DFT results

Formula  Case  Method  Remark  Trap energy E_T − E_V for the 0/-1 transition, with respect to the In0.5Ga0.5As valence band [eV]
As dangling bond (backed by one Al, one Ga and one In) with added O near the interface of Al2O3 on As-terminated In0.5Ga0.5As(001)  0.8 Å inside In0.5Ga0.5As from interface 2, where its bottom As-terminated (001) surface meets Al2O3  r2SCAN meta-GGA  one site in one model; a metastable level in HSE06; a lower structure may be missing; the passivant also bonds to other atoms; the same calculation in HSE06 missed its lab check  0.09